Formula	Symmetry	expt.	Method	Remark	Result
tetragonal Sn2Mg4Sr	P42/mnm	-	r2SCAN	-	imaginary part of the interband dielectric function at 3 eV 16; imaginary part of the interband dielectric function at 5 eV 3.7
monoclinic IrCuS2	C2/m	-	r2SCAN	-	valence-band separation Ev1 − Ev2 0.36 eV
monoclinic CuPd3Ba3	C2/m	-	r2SCAN	-	average volume of barium atoms by Bader partitioning 29.1 Å³; average volume of palladium atoms by Bader partitioning 30.3 Å³; average volume of copper atoms by Bader partitioning 18.6 Å³
Li3NiMn3O8	P-1	-	HSE06	-	largest absolute integrated magnetization in any Mn atomic sphere 3.34 μB; largest absolute integrated magnetization in any Ni atomic sphere 1.67 μB
trigonal GaYTeO6	P-31c	-	GW (G0W0 from r2SCAN)	-	calculated Eg^dir 6.17 eV; quasiparticle renormalization factor Z at the VBM 0.78; quasiparticle renormalization factor Z at the CBM 0.83; calculated Eg^SOC 6.10 eV; calculated spin-orbit-corrected direct band-gap energy 6.17 eV
Mg(ClO4)2	P21/c	-	r2SCAN	-	average volume of magnesium atoms by Bader partitioning 4.8 Å³; average volume of chlorine atoms by Bader partitioning 5.2 Å³; average volume of oxygen atoms by Bader partitioning 15.5 Å³
orthorhombic PdNi5Co2	Pbam	-	r2SCAN	-	average volume of cobalt atoms by Bader partitioning 10.5 Å³; average volume of nickel atoms by Bader partitioning 10.9 Å³; average volume of palladium atoms by Bader partitioning 14.8 Å³
orthorhombic AuAgLa2	Pmc21	-	r2SCAN	-	La 5d PDOS at EF (states/eV/La atom) 0.85; La 4f PDOS at EF (states/eV/La atom) 0.10; Ag 4d PDOS at EF (states/eV/Ag atom) 0.035; Au 5d PDOS at EF (states/eV/Au atom) 0.046
Ag9ZnIn2	P4/mmm	-	r2SCAN	-	CIELAB lightness 93; CIELAB a* (+ red, − green) -2; color parameter b* 8; colour coordinate C* (CIELAB) 8
tetragonal Au2RhY	I-4m2	-	r2SCAN	-	Y 4d PDOS at EF (states/eV/Y atom) 0.39; Rh 4d PDOS at EF (states/eV/Rh atom) 0.51; Au 5d PDOS at EF (states/eV/Au atom) 0.052
tetragonal Rh6HfSb	P4/mmm	-	r2SCAN	-	imaginary part of the interband dielectric function at 0.5 eV 33; imaginary part of the interband dielectric function at 0.75 eV 37; imaginary part of the interband dielectric function at 1 eV 54; imaginary part of the interband dielectric function at 1.25 eV 44; imaginary part of the interband dielectric function at 1.5 eV 47; imaginary part of the interband dielectric function at 2 eV 35
CaAu2Al	Pnma	-	r2SCAN	-	mean net atomic charge of Ca from Bader analysis 1.44 e; mean net atomic charge of Au from Bader analysis -1.56 e; mean net atomic charge of Al from Bader analysis 1.67 e
rhombohedral Rh4Ni	R-3m	-	r2SCAN	-	magnetization 0.21 T; spin polarization at the Fermi level -19 %
Mg2NiRuGe2	Ibam	-	r2SCAN	-	n(Ge 4p) per atom summed over filled states 3.5; occupied Ge 4p band centre relative to EF -3.48 eV
tetragonal AlZn2Mg5Ca2	P4/mbm	-	r2SCAN	-	n(Zn 3d) per atom summed over filled states 10; occupied Zn 3d band centre relative to EF -7.52 eV; n(Al 3p) per atom summed over filled states 3.4; occupied Al 3p band centre relative to EF -2.00 eV
monoclinic RhNi6Co2	C2/m	-	r2SCAN	-	mean net atomic charge of Co from Bader analysis 0.26 e; mean net atomic charge of Ni from Bader analysis -0.02 e; mean net atomic charge of Rh from Bader analysis -0.38 e
monoclinic AlNi5	C2/m	-	r2SCAN	-	n(Ni 3d) per atom summed over filled states 8.8; occupied Ni 3d band centre relative to EF -2.12 eV; n(Al 3p) per atom summed over filled states 2.6; occupied Al 3p band centre relative to EF -4.29 eV
monoclinic PuNp2Rb3S6	C2/m	-	r2SCAN+rVV10	-	V/N 28.5 Å3/atom
tetragonal Ga4CuSc5	P4/mmm	-	r2SCAN	-	n(Sc 3d) per atom summed over filled states 1.9; occupied Sc 3d band centre relative to EF -1.91 eV; n(Cu 3d) per atom summed over filled states 9.7; occupied Cu 3d band centre relative to EF -3.38 eV; n(Ga 4s) per atom summed over filled states 1.2; occupied Ga 4s band centre relative to EF -6.68 eV
epsilon-iron(III) oxide	-	-	r2SCAN+U	-	a-axis hole mass mh,a 3.6 mₑ; b-axis hole effective mass 4.2 mₑ; c-axis hole effective mass 5.0 mₑ
rhombohedral NpNiAg2O6	R-3	-	r2SCAN+U	-	magnetization 0.096 T; spin polarization at the Fermi level 99 %
triclinic SnFeMn2O6	P1	-	r2SCAN+U	-	bandgap pressure coefficient αP -9.6 meV/GPa; calculated dE_g/d ln V 1.70 eV; calculated logarithmic volume derivative of the minimum direct bandgap 1.38 eV; logarithmic volume derivative of the magnetic moment 0.20; B 177 GPa
trigonal YbSr2S3	P-3m1	-	HSE06	-	calculated Eg^dir 1.30 eV; calculated Eg^SOC 0.64 eV; calculated spin-orbit-corrected direct band-gap energy 0.73 eV
orthorhombic InCuCeS3	Cmcm	-	r2SCAN	-	valence-band separation Ev1 − Ev2 0.16 eV
hexagonal Al2Pd3Y	P63/mmc	-	r2SCAN	-	CIELAB lightness 73; CIELAB a* (+ red, − green) 2; color parameter b* 5; colour coordinate C* (CIELAB) 5
tetragonal Rh12Zr3Sc	P4/mmm	-	r2SCAN	-	V/N 15.1 Å3/atom
monoclinic zinc monoarsenide (ZnAs)	Cm	-	r2SCAN	-	C44 13.1 GPa; C55 33.1 GPa; C66 42.0 GPa; C15 4.0 GPa; C25 12.1 GPa; C35 -0.5 GPa
klebelsbergite (Sb4O10SH2)	-	-	HSE06	-	calculated Eg^dir 4.65 eV; calculated Eg^SOC 4.61 eV; calculated spin-orbit-corrected direct band-gap energy 4.61 eV
orthorhombic Hg3BrF	Imm2	-	HSE06	-	calculated Eg^dir 1.54 eV; calculated Eg^SOC 1.47 eV; calculated spin-orbit-corrected direct band-gap energy 1.56 eV
trigonal CrNa3Cl6	P-31c	-	r2SCAN+U	-	n(Cr 3d) per atom summed over filled states 4.4; band center ε_3d − E_VBM of occupied Cr states -1.71 eV; n(Cl 3p) per atom summed over filled states 5.6; band center ε_3p − E_VBM of occupied Cl states -1.33 eV
tetragonal PrSF	P4/nmm	optical gap = 2.6 eV (tetragonal, PbFCl type, diffuse reflectance)	HSE06	4f levels left out	calculated Eg^dir 2.17 eV
trigonal MoInBiO6	P-31c	-	r2SCAN shifted to the HSE06 gap	-	ordinary refractive index at 589 nm 2.90; refractive index nc at 589 nm 2.94